Simulation summary

ScZrPt4Ga2 (space group P-6m2, No. 187)
functional: DFT (r2SCAN)
wavelength at the reflectance minimum: 550 nm
R_min at the reflectivity dip: 37 %

K2HgSn (space group Cmcm, No. 63)
functional: r2SCAN with spin–orbit coupling
SOC-induced valence-band spin splitting: 0.00 meV
valence-band spin-splitting strength αv: 0.00 eV Å
conduction-band spin splitting: 0.00 meV
spin-splitting coefficient α for conduction electrons: 0.00 eV Å